Computed values

According to WC, the (100) surface of RhGeO4 (Cmmm) (12.6 Å film) (remark: doubtful: it includes the strain energy of another functional's geometry) has a surface energy per unit area of 0.97 J/m².